Simulation summary

When a surface Si atom (bonded to 4 Ni, and to S of the adsorbate; level with the adsorbate-free surface's top heavy atom) beside reacted EtSH (split into C2H5S (on Si) and H (on Si)) on bare, unpassivated NiSi(010) (space group No. 62, Pnma setting, b shortest) (adsorbed at an areal density of 0.89/nm²) is calculated with RPBE ΔSCF on r²SCAN+rVV10 geometries (remark: its lab check passed, but had no case like this; the thin slab distorts; the surface is metastable, as it has a lower form; other products may be lower), the Si 2p3/2 core-level binding energy (CLBE, Fermi-level reference, aligned to one measured peak) is 99.53 eV and the ΔBE(Si 2p3/2) vs. the substrate peak is -0.14 eV. When a Si atom (in C4H11NSi; bonded to 2 C and N, and to N of the surface) of reacted SiMe3(NMe2) (split into C4H11NSi (on N and Si), H (on N) and CH3 (on Si)) on clean β-Si3N4(0001) slab (adsorbed at an areal density of 0.67/nm²) is calculated with HSE06 ΔSCF on r²SCAN+rVV10 geometries (remark: its lab check passed, but had no case like this; the surface is metastable, as it has a lower form; other products may be lower), the Si 2p3/2 core-electron binding energy (CEBE) from the adsorbate-free substrate's vacuum level on a scale anchored to one measured line is 107.85 eV and the ΔBE(Si 2p3/2) vs. the substrate peak is 1.03 eV. When a surface Si atom (bonded to Si and 3 Ge; 1.3 Å below the surface's top heavy atom) of hydrogen-passivated Si0.5Ge0.5(100)-2×1 surface (one H on each dimer atom) is calculated with HSE06 ΔSCF on r²SCAN+rVV10 geometries (remark: one random arrangement of the alloy), the binding energy Eb of the silicon 2p3/2 level with respect to the vacuum level on a scale anchored to one measured peak is 103.99 eV and the ΔBE(Si 2p3/2) vs. the substrate peak is -0.01 eV. When a surface Si atom (bonded to 3 Co and 2 Si, and to O of the adsorbate; level with the adsorbate-free surface's top heavy atom) beside reacted SOCl2 (split into OS (on Co and Si) and 2 × Cl (on Co and Si)) on bare CoSi2(111), ending in a Si-Co-Si trilayer (coverage 0.91 per nm²) is calculated with RPBE ΔSCF on r²SCAN+rVV10 geometries (remark: its lab check passed, but had no case like this; other products may be lower), the Si 2p3/2 core-level binding energy (CLBE, Fermi-level reference, aligned to one measured peak) is 99.83 eV and the ΔBE(Si 2p3/2) vs. the substrate peak is 0.34 eV.